Simulation summary

formula & space group & system & functional & remark & result \\
\hline
ordered MoS0.5Te1.5 & Pmn2_1, #31 & - & r²SCAN+rVV10 & - & calculated bandgap 0.72 eV \\
Y4Cu4O4Se3S & I4mm & - & MACE-MPA-0+D3(BJ) (machine-learned potential) & - & bulk elastic modulus 76 GPa \\
Zr3CoRuSn3 & P-62c, #190 & - & TM & - & density of states within about 0.4 eV of the Fermi energy 0.583 states/eV per atom \\
NiAlNO & P4/nmm & (101) surface, 6.3 Å film & HSE06 hybrid DFT & doubtful & calculated lowest direct band-gap energy E_dir 1.374 eV \\
Ca3Mg2Al & P4/mmm & (110) surface, 5.4 Å film & HSE06 hybrid DFT & doubtful: it includes the strain energy of another functional's geometry & surface energy σ 0.64 J/m^2 \\
Cs2GeCl5I & I4mm, #107 & - & AM05 & - & reciprocal of the direction-averaged inverse hole effective mass 1.113 mₑ \\
TaNb8(100) surface & I4/mmm, #139 & 4.9 Å film & DFT-LDA & - & calculated bandgap 0.00 eV \\
AgIn8(100) surface & I4/mmm, #139 & 9.8 Å film & SevenNet-0 (machine-learned potential) & - & surface energy σ 0.26 J/m^2 \\